crystal, symmetry, case, theory, remark, result, measured
Sc2MoGa5, I4mm, "Va_{Mo}^{0} center, 32-atom cell", DFT-HSE06, -, density of electronic states g(E) within roughly 0.4 eV on either side of the Fermi level 0.324 states/eV per atom, -
La2ScTiO6, P2_1/c, -, DFT-PBEsol, -, volume 12.6 A^3/atom, -
ZrGaSe(100) surface, P4/nmm, 9.1 Å film, rev-vdW-DF2, -, E_vac − EF 4.42 eV, -
Mg3Ga(111) surface, Pm-3m, 12.5 Å film, DFT (LDA), -, E_vac − EF 3.94 eV, -
YScPd2Ga2, P-3m1, "(11-20) surface, 4.4 Å film", DFT-PBEsol, -, E_vac − EF 4.17 eV, -
AuCuIn4(101) surface, P4/mmm, 14.8 Å film, DFT-PBEsol, -, surface energy γ 0.75 J m-2, -
digallium pentatelluride (Ga2Te5), Cmc2_1, "2D slab, 2 layers", r2SCAN+D3(BJ), doubtful, direction-averaged hole mass mh (harmonic mean) 0.453 m_0, -
NaGeSbTe3, Cm, -, DFT-PBEsol, -, a 7.389 Å; b-axis lattice constant 4.256 Å; cell length c 11.09 Å; mass per unit volume 5.714 g/cm³; average nearest-neighbor distance 3.016 Å; mean separation ⟨d⟩ between antimony and its 6 closest neighbors 3.048 Å, "Ge0.5Na0.5Sb0.5Te1.5 (alloy, cubic, Fm-3m): density = 5.64 g/cm³ (calculated from lattice parameters; quenched, metastable)"
Co3Pd, I4/mmm, "(100) surface, 3.6 Å film", DFT-HSE06, -, theoretical electronic band gap 0.00 eV, -
monoclinic Pt3Si, -, "Sb_{Si} center, 1 in 8", DFT-PBEsol, -, substitutional energy 2.00 eV, -
MgY4AuZn2, R-3m, "In_{Mg} center, 1 in 4", DFT-r2SCAN, -, density of electronic states g(E) within roughly 0.4 eV on either side of the Fermi level 0.677 states/eV per atom, -
TaNbVW(110) surface, F-43m, 11.2 Å film, PET-OMat-S (machine-learned potential), -, surface energy γ 2.36 J m-2, -
Co6GaAl5, Cmmm, "Va_{Co}^{0} center (next to 6 Al and 2 Ga), 36-atom cell, from the pure elements", SevenNet-0 (machine-learned potential), -, formation energy E_f 0.79 eV, -
Ta4Pt4SiGe3, Pm, -, DFT-PBEsol, -, formation energy from the elements -0.55 eV/atom, -
MgSc2Co, P4/mmm, "(110) surface, 4.4 Å film", DFT-r2SCAN, -, net magnetic moment μ 0.11 Bohr magnetons per atom, -
Hf2PSe2, R-3m, -, vdW-DF3-opt1, -, density of electronic states g(E) within roughly 0.4 eV on either side of the Fermi level 0.295 states/eV per atom, -